Computed values

compound  symmetry  system  theory  result
SrMnN₂  P2₁/c  -  DFT-r2SCAN  magnetic moment 0.00 Bohr magnetons per atom
CsLu₃Cu₂Te₆  C2/m  -  r²SCAN+rVV10  mass density 6.91 g/cm3; E_compound − E_competing phases 1 meV atom⁻¹; cohesive energy 4.33 eV atom⁻¹
Mo2RuB2  Pnnm  -  DFT-r2SCAN  rigidity modulus 166 GPa; E-modulus 424 GPa
GdPdPb  P6̄2m  -  DFT-r2SCAN  mean atomic volume 23.1 Å³ per atom
CdAs4  P41212  elements: metals  r²SCAN+rVV10  lowest energy change on exchanging the positions of two dissimilar atoms 1.86 eV
CsPdTe  C2/m  -  DFT-r2SCAN  formation enthalpy -0.82 eV atom⁻¹
Bi2GeO5  Cmc21  -  DFT-r2SCAN  mass density 8.07 g/cm3; E_compound − E_competing phases 7 meV atom⁻¹; cohesive energy 4.33 eV atom⁻¹
As₂Te₂Se  R3̄m  -  optB86b-vdW  vacuum level difference across the freestanding monolayer 0.00 eV
Zr₄PtGa  I422  -  DFT-r2SCAN  B_0 128 GPa
NaAg₃O₂  Ibam  -  HISS  band gap calculated with HISS 2.37 eV; calculated smallest vertical gap relative to the band gap E_g, both from HISS 0.00 eV
Ag8Hg3Sn4NbSe16  P1  -  r²SCAN+rVV10  mean atomic volume 27.1 Å³ per atom
CrVO4-type InPO4  Cmcm  -  r²SCAN+rVV10  magnetic moment 0.00 Bohr magnetons per atom
PbPtSe  P2₁3  -  DFT-r2SCAN  formation enthalpy -0.46 eV atom⁻¹
KMgCl3  Pnma  -  DFT-HSE06  calculated lowest direct bandgap 6.27 eV
Ta₆Nb₃Te₂S₃  P2₁/m  -  DFT-r2SCAN  formation enthalpy -0.62 eV atom⁻¹
VF3  R-3c  -  r²SCAN+rVV10  site magnetic moment (max.) 1.53 Bohr magnetons; magnetization 0.49 T; energy gain of the FM state over the most stable alternative spin configuration 5 meV per magnetic atom